{"compound": "diamond cubic elemental silicon", "system": "C-vacancy pair (C_Si–V_Si), charge +1, spin 1/2, about C3v symmetry, nucleus: Si with 4 Si at 2.35 to 2.36 Å, 6.16 Å from the atom with the most spin, mean of 3 alike", "method": "r2SCAN on HSE06 geometries", "remark": "sensitive to the k-mesh", "local spin population from Voronoi analysis [electrons]": 0.007}
{"compound": "4H-carborundum", "system": "Co dopant on a Si site, 4H polytype, charge -2, spin 3/2, on the hexagonal site of Si, about C3v symmetry, nucleus: Si with 4 C at 1.83 to 1.90 Å, 3.07 Å from the atom with the most spin, mean of 3 alike", "method": "r2SCAN on HSE06 geometries", "local spin population from Voronoi analysis [electrons]": 0.016}